First-principles data

Crystal; Symmetry; System; Theory; Remark; ΔE_sub [eV]
4H-NbSe2; P-6m2, No. 187; Al atom occupying a Nb lattice site (site 3 of 3), 1 out of 12; optPBE-vdW; -; 2.1
Hf2Ti3Al2C3; R-3m; Sc substituting for Ti (3-fold site), 1 in 12; SevenNet-l3i5 (machine-learned potential); -; 0.5
Sn2Se3Te; Pm; Ge substituting for Sn (next to 5 Se and 1 Te), 1 in 8; optB86b-vdW; doubtful: it includes the strain energy of another functional's geometry; 0.8
D019 MoCo3; P63/mmc; Ta substituting for Co, 1 in 18; r2SCAN; doubtful; 0.7
tetragonal Cu2CdGeSe4; -; Pb atom occupying a Ge lattice site, 1 out of 8; rev-vdW-DF2; doubtful: it includes the strain energy of another functional's geometry; 0.5
Ti2V2GeSi; P4mm, No. 99; W atom occupying a vanadium lattice site, 1 out of 8; PET-OMat-S (machine-learned potential); -; 0.5
InGaBAs3; Imm2, No. 44; P atom occupying an As lattice site (next to 2 B), 1 out of 15; HSE06; doubtful: it includes the strain energy of another functional's geometry; -0.1
Mg2Hf2Ti; I4/mmm, No. 139; Zn atom occupying a Mg lattice site, 1 out of 10; LDA; doubtful: it includes the strain energy of another functional's geometry; -0.1
Ba2CuGa7; Cmm2, No. 35; Al atom occupying a Ga lattice site (site 2 of 5), 1 out of 21; HSE06; -; 0.3
Pd5InGe; P4/mmm, No. 123; Ag atom occupying a Pd lattice site (12-fold site), 1 out of 20; MACE-MPA-0 (machine-learned potential); -; 0.6
Au5Sn; R32, No. 155; Bi atom occupying a Sn lattice site, 1 out of 4; MACE-MPA-0 (machine-learned potential); -; 0.4
Hg3Zn3S4Se2; Pmm2; Cu substituting for Zn (site 3 of 3), 1 in 6; PBEsol; -; 1.4
zircon-type ScVO4; -; Se atom occupying a vanadium lattice site, 1 out of 6; PBEsol; doubtful; 7.5
Ti2Ag; I4/mmm, No. 139; Ga atom occupying a Ti lattice site, 1 out of 18; PBEsol; -; -0.6
Ta2Si; I4/mcm, No. 140; Mo atom occupying a Si lattice site, 1 out of 8; BEEF-vdW; doubtful: it includes the strain energy of another functional's geometry; 3.0
ScTa2Fe9; C2/m, No. 12; Nb atom occupying a Ta lattice site, 1 out of 6; MACE-MPA-0 (machine-learned potential); -; 0.1
cubic Laves phase TiCo2; -; K atom occupying a Ti lattice site, 1 out of 8; r²SCAN+SOC; -; 5.4
In2AlPSb2; I-4m2, No. 119; Si atom occupying an Al lattice site, 1 out of 5; HSE06; doubtful: it includes the strain energy of another functional's geometry; 1.9
NbTe5; Cmcm; Sb substituting for Nb, 1 in 6; rVV10; -; 1.7
InAsO4; Cmcm, No. 63; Sn atom occupying an In lattice site, 1 out of 8; HSE06; -; 1.7
NiZnAs; F-43m, No. 216; Ag atom occupying a Ni lattice site, 1 out of 8; r2SCAN; -; 1.2
La2Ni2GeSi; P4mm, No. 99; In atom occupying a Si lattice site, 1 out of 4; r²SCAN-L; doubtful: it includes the strain energy of another functional's geometry; 0.8
SnGeSi2O8; P2/m, No. 10; Sb atom occupying a Sn lattice site, 1 out of 4; mBEEF; doubtful: it includes the strain energy of another functional's geometry; 2.7
YLuO3; Cm, No. 8; Zr atom occupying a Lu lattice site (site 2 of 3), 1 out of 6; PET-OMat-S (machine-learned potential); -; 1.6